Computed values

When MoVN2 (P4/mmm, no. 123) (at 20 GPa) is calculated with WC (remark: doubtful), the electronic DOS in a window of about ±0.2 eV centered on the Fermi energy is 0.687 states/eV per atom.

We ran DFT (r2SCAN) on a two-dimensional (2D) nanosheet of SnPtSe4 and found that its ionization energy is 5.7 eV.

When NbTaV2O8 (Pm, no. 6) is calculated with DFT (PBE), the length of lattice vector a is 4.726 Å, the cell parameter along the b axis is 3.035 Å, the unit-cell edge length c is 9.473 Å, the crystal density is 6.156 g/cm³, the ⟨dNN⟩ is 1.930 Å and the β angle of the conventional unit cell is 90.48 degrees.

We ran DFT (PBE) on Mg4ZnO5 (Immm, no. 71) (remark: doubtful; without LO-TO splitting) and found that its highest-frequency Γ mode without LO–TO splitting is 602 cm^-1.

We ran DFT (PBEsol) on BaZn2F6 (P-3m1, no. 164) (remark: doubtful) and found that its direction-averaged hole mass mh (harmonic mean) is 7.001 m0.

When InSn (P63/mmc, no. 194) is calculated with DFT (PBE), the electronic DOS in a window of about ±0.2 eV centered on the Fermi energy is 0.494 states/eV per atom.

When ScAlN2 (P3m1) (on the lattice of InAlN2) is calculated with DFT (PBE), the average electron effective mass is 1.34 m0.

When Ga2AlP3 (P3m1) (-1% uniaxial strain along [0001]) is calculated with GW (G0W0 from PBE), the theoretical lowest direct band-gap energy E_dir is 2.650 eV.

We ran DFT (r2SCAN) on Ti2Cd (I4/mmm, no. 139) (remark: doubtful) and found that its ⟨vF⟩ is 2.515 10⁵ m/s.

We ran SevenNet-l3i5 (machine-learned potential) on Mg2SnTiO6 (P4mm, no. 99) and found that its frequency of the lowest Γ-point optical mode (negative values denote imaginary frequencies) is -104.6 cm^-1.

We ran DFT (PBEsol) on MgLiBi (F-43m) (remark: without LO-TO splitting) and found that its highest-frequency Γ mode without LO–TO splitting is 369 cm^-1.

We ran PET-OMat-S+D3(BJ) (machine-learned potential) on InGa5P6 (Cm, no. 8) and found that its frequency of the lowest Γ-point optical mode (negative values denote imaginary frequencies) is 49.12 cm^-1.